formula & symmetry & system & functional & remark & result \\
\hline
AlGaBAs3 & P3m1 & at 2.5 GPa & r²SCAN & - & min. optical phonon freq. at Γ (imag. as negative) 62.39 cm^-1; lattice thermal conductivity (κ_xx + κ_yy + κ_zz)/3 at 300 K 32.74 W/(m·K); κ_ph(300 K) perpendicular to the c axis 35.82 W/(m·K); lattice thermal conductivity in the c direction at 300 K 26.57 W/(m·K); isotopically pure lattice thermal conductivity κ_pure at 300 K, averaged over x, y and z 33.31 W/(m·K) \\
WC-type ZrS & P-6m2 & +2% biaxial strain in the (10-10) plane, other dimensions held & r²SCAN & - & min. optical phonon freq. at Γ (imag. as negative) 273.3 cm^-1 \\
ZnNa2SiSe2S2 & C2 & - & GGA-PBEsol & - & min. optical phonon freq. at Γ (imag. as negative) 64.37 cm^-1; direction-averaged optical dielectric constant 5.121; zero-frequency electronic refractive index (directional average) 2.263 \\
In3Pd3Pt3Sc2Zr & Imm2 & +2% biaxial strain in the (100) plane, other dimensions held & GGA-PBEsol & - & min. optical phonon freq. at Γ (imag. as negative) 23.27 cm^-1 \\
Y2SbTe & P4/mmm & on the lattice of In2SbTe & GGA-PBEsol & - & min. optical phonon freq. at Γ (imag. as negative) 54.70 cm^-1; ρ_ph(300 K) in the ab plane 23.64 uOhm cm; phonon contribution to the c-axis resistivity at 300 K 19.84 uOhm cm; electron-phonon interaction constant lambda 0.305; electronic MFP λ_e (T = 300 K) 8.902 nm \\
In4GaN5 & I4/m & - & GGA-PBEsol & - & min. optical phonon freq. at Γ (imag. as negative) -154.1 cm^-1 \\
Ti3N4 & R-3m & - & AM05 & - & min. optical phonon freq. at Γ (imag. as negative) -47.81 cm^-1 \\
FeSi-type chromium monogermanide & - & - & r²SCAN & doubtful & min. optical phonon freq. at Γ (imag. as negative) 119.7 cm^-1 \\